Cd2 Mg1 S6 Zn3 (space group Pm, No. 6) by DFT (LDA) (remark: doubtful: it includes the strain energy of another functional's geometry) → heat of formation -0.90 eV atom⁻¹